formula; case; functional; remark; result
free-standing (101) slab of polar orthorhombic (Pca21) ZrO₂ with 8 cation layers; polar axis: c, supercell: 1×2, negative-to-positive face transfer: 1 O²⁻ per 74 Å²; r2SCAN+rVV10; not checked against measurements; "layer-averaged cation Bader charge (cation layer 7, numbered from the positive face of the polarisation) 2.67 e; layer-averaged cation Bader charge (cation layer 8, numbered from the positive face of the polarisation) 2.60 e"
M-phase (P21/c) Hf₀.₅Zr₀.₅O₂ (011) film with 7 layers of metal ions and vacuum on both sides; Hf planes alternating with Zr planes, no capping or adsorbates; r2SCAN+rVV10; not checked against measurements; average Bader charge on the cations of cation plane 7, counting from the surface of higher vacuum energy 2.59 e
free-standing (101) slab of polar orthorhombic (Pca21) HfO₂ with 8 cation layers; spontaneous polarization along c, positive termination gains 2 F⁻ and negative termination has 2 O swapped for F, both per 36 Å²; r2SCAN+rVV10; "not checked against measurements; it may have no barrier to the lower form; only metastable"; "layer-averaged cation Bader charge (cation layer 7, numbered from the positive face of the polarisation) 2.65 e; layer-averaged cation Bader charge (cation layer 8, numbered from the positive face of the polarisation) 2.62 e"